Calculated properties

Calculations on a Zn atom (bonded to 4 O at 1.92 to 1.98 Å) in amorphous In-Zn-O with In:Zn = 2:1 (defect-free, quenched sample 6) with HSE06 on r2SCAN geometries (remark: such values missed their lab check; a learned potential made the glass) yield a quadrupole coupling C_Q of ⁶⁷Zn of -13.5 MHz.